Q: What does ωB97M-V//ωB97X-D3(BJ) give for gaseous MnCp(C2Me2)(CO) (name: (2-butyne)(carbonyl)(cyclopentadienyl)manganese) (remark: not checked against measurements; a ground state's spin is unsure; spin-contaminated)?
A: The EA (adiabatic) is 0.67 eV and the first VDE of the corresponding monoanion is 1.43 eV.